DFT results

## Ca3N2 [Ia-3]
r²SCANh results
magnetic moment: 0.00 μB/atom